Calculated properties

[GFN1-xTB (tight binding)] indium nitride (InN), +3% biaxial strain in the (0001) plane: lowest zone-centre optic mode frequency (negative when imaginary) = 67.12 cm-1
[r2SCAN] tetragonal barium ditelluride (BaTe₂) (space group I4/mcm), +2% biaxial strain in the (001) plane: lowest zone-centre optic mode frequency (negative when imaginary) = 27.04 cm-1
[PBEsol] tetragonal Mg₂PdZn (space group P4/mmm), -3% uniaxial strain along [110]: lowest zone-centre optic mode frequency (negative when imaginary) = 107.2 cm-1
[GFN1-xTB (tight binding)] cubic MgCdGa₄O₈ (space group F-43m): lowest zone-centre optic mode frequency (negative when imaginary) = 66.74 cm-1
[PET-OMat-S (machine-learned potential)] orthorhombic Sc₃InAlN₅ (space group Imm2): lowest zone-centre optic mode frequency (negative when imaginary) = -138.2 cm-1
[optB88-vdW] rhombohedral InBSb₂ (space group R3m): lowest zone-centre optic mode frequency (negative when imaginary) = 38.38 cm-1
[PET-MAD-S 1.6 (machine-learned potential)] monoclinic In₂ScAlN₄ (space group Cm): lowest zone-centre optic mode frequency (negative when imaginary) = 106.4 cm-1
[PBEsol] orthorhombic TiGeO₄ (space group Cmmm): lowest zone-centre optic mode frequency (negative when imaginary) = 98.90 cm-1
[MACE-MPA-0 (machine-learned potential)] Pb2Ru2O5 (space group P4/mmm): lowest zone-centre optic mode frequency (negative when imaginary) = -157.8 cm-1
[PET-MAD-S 1.6 (machine-learned potential)] orthorhombic SnHfO₄ (space group Cmmm), on the lattice of SnGeO4: lowest zone-centre optic mode frequency (negative when imaginary) = -170.9 cm-1
[SevenNet-0 (machine-learned potential)] tetragonal CaFeCO₂ (space group P4/mmm): lowest zone-centre optic mode frequency (negative when imaginary) = 85.71 cm-1
[PBEsol] trigonal lanthanum yttrium oxide (LaYO₃) (space group P3m1), +2% biaxial strain in the (0001) plane: lowest zone-centre optic mode frequency (negative when imaginary) = 119.3 cm-1, orientationally averaged electronic relative permittivity εr,∞ = 4.736, n∞ (orientational average) = 2.176, birefringence Δn (ne − no) = -0.023
[EAM (force field)] orthorhombic Fe₄Ni (space group Fmmm): lowest zone-centre optic mode frequency (negative when imaginary) = 52.32 cm-1
[PBE] tetragonal perovskite PTO, +1.6% uniaxial strain along [001]: lowest zone-centre optic mode frequency (negative when imaginary) = 93.62 cm-1, orientationally averaged electronic relative permittivity εr,∞ = 6.069, n∞ (orientational average) = 2.463, birefringence Δn (ne − no) = -0.055; vs lab value: unstrained PbTiO3 (P4mm): electronic permittivity = 7 (300 K); unstrained PbTiO3 (tetragonal, P4mm): refractive index = 2.75 (at 589 nm)
[LDA] cubic Cd₄Te₃Se (space group P-43m), +3% biaxial strain in the (111) plane: lowest zone-centre optic mode frequency (negative when imaginary) = 39.39 cm-1
[MACE-MPA-0 (machine-learned potential)] orthorhombic GeC₂O₆ (space group C222): lowest zone-centre optic mode frequency (negative when imaginary) = -340.7 cm-1
[MACE-MPA-0 (machine-learned potential)] NaHF2 (space group R-3m): lowest zone-centre optic mode frequency (negative when imaginary) = 147.9 cm-1
[r2SCAN] ZrTiN2 (space group P4/mmm), at 1.5 GPa: lowest zone-centre optic mode frequency (negative when imaginary) = 226.7 cm-1
[MACE-MPA-0 (machine-learned potential)] orthorhombic RuTaO₄ (space group Cmmm): lowest zone-centre optic mode frequency (negative when imaginary) = -72.39 cm-1
[MACE-MPA-0 (machine-learned potential)] rhombohedral cesium magnesium chloride (CsMgCl₃) (space group R-3m): lowest zone-centre optic mode frequency (negative when imaginary) = 43.06 cm-1
[PBE] AlBNP (space group P3m1), -2% biaxial strain in the (0001) plane: lowest zone-centre optic mode frequency (negative when imaginary) = 186.0 cm-1, orientationally averaged electronic relative permittivity εr,∞ = 7.393, n∞ (orientational average) = 2.719
[PET-OMat-S (machine-learned potential)] rhombohedral TaVGe₂ (space group R-3m) (remark: not the ground state): lowest zone-centre optic mode frequency (negative when imaginary) = 116.7 cm-1
[PBE] cubic Ca₂HfZrO₆ (space group Fm-3m): lowest zone-centre optic mode frequency (negative when imaginary) = -228.8 cm-1
[MACE-MPA-0 (machine-learned potential)] tetragonal hafnium germanate (HfGeO₄) (space group P-4m2): lowest zone-centre optic mode frequency (negative when imaginary) = 37.33 cm-1
[GFN1-xTB (tight binding)] tetragonal InGaN₂ (space group P-4m2), -3% biaxial strain in the (001) plane, other dimensions held: lowest zone-centre optic mode frequency (negative when imaginary) = 98.97 cm-1
[MACE-MPA-0 (machine-learned potential)] CaSc2FeO6 (space group R-3): lowest zone-centre optic mode frequency (negative when imaginary) = 136.3 cm-1
[SevenNet-0 (machine-learned potential)] cubic sodium tantalate (space group Pm-3m): lowest zone-centre optic mode frequency (negative when imaginary) = -32.64 cm-1
[PET-OMat-S (machine-learned potential)] wurtzite indium antimonide, +2.4% uniaxial strain along [11-20]: lowest zone-centre optic mode frequency (negative when imaginary) = 31.49 cm-1
[MACE-MPA-0 (machine-learned potential)] SrSnHfZrO6 (space group R3m): lowest zone-centre optic mode frequency (negative when imaginary) = -114.5 cm-1
[MACE-MPA-0 (machine-learned potential)] cubic TiNbSi₂ (space group Fm-3m): lowest zone-centre optic mode frequency (negative when imaginary) = 58.68 cm-1
[PBE] tetragonal In₂AsSb (space group P-4m2): lowest zone-centre optic mode frequency (negative when imaginary) = 45.02 cm-1
[SevenNet-l3i5+D3(BJ) (machine-learned potential)] CsRbCl2 (space group P4/mmm): lowest zone-centre optic mode frequency (negative when imaginary) = 35.50 cm-1